{"compound": "intermetallic FeCo2Rh", "space_group": "Pmm2", "method": "LDA", "remark": "not the ground state; doubtful: it includes the strain energy of another functional's geometry", "total-energy difference E − E_I-4m2 [meV atom⁻¹]": 6.50}
{"compound": "GeSb2S4", "space_group": "R3m", "method": "PET-MAD-S 1.6 (machine-learned potential)", "remark": "doubtful: it includes the strain energy of another functional's geometry", "total-energy difference E − E_I-4m2 [meV atom⁻¹]": -61.63}